r2SCAN gives Ca<sub>5</sub>CuSi<sub>3</sub> [P6<sub>3</sub>/mcm] a formation enthalpy of -0.3 eV per atom.

r2SCAN predicts that the (102) facet of ZrCuSn<sub>2</sub> [P4/nmm] has a vacuum work function of 4.5 eV.

AMSET without the carriers' screening of phonons (r²SCAN's bands fitted to HSE06's, with spin-orbit coupling) gives ZrGeO3 [R-3] an AMSET-calculated hole mobility μ<sub>h</sub> at 600 K of 9 cm²/(V s), a p-type PF_max (AMSET, 600 K) of 2.0 μW/(cm K²), a thermoelectric power from AMSET for 10¹⁹ holes/cm³ at 600 K of 303 μV/K, a maximum p-type thermoelectric figure of merit at 600 K (assumed κ<sub>L</sub>) of 0.11, a hole drift mobility along the second-best axis at T = 600 K from AMSET of 11 cm²/(V s) and an intrinsic hole–polar-phonon scattering rate at 600 K of 236.8 per ps.

HSEsol predicts that Cs<sub>2</sub>Te<sub>3</sub> [Cmc2<sub>1</sub>] has an average volume per atom of 44 A^3/atom.